Crystal	Case	Theory	Remark	log10 γ at 300 °C, γ = reaction probability per gas-surface collision
MoOCl4(a) → MoCl4(a) + O(a) on the Mo(110) surface with a preadsorbed boron density of 23.2 atoms/nm²	A = 1.12 nm²	harmonic transition-state theory on optB88-vdW//rev-vdW-DF2	the same calculation in rev-vdW-DF2 missed its lab check on clean surfaces' barriers; an earlier saddle may be higher; may be too fast, as any rise to the separated fragments isn't counted	0.0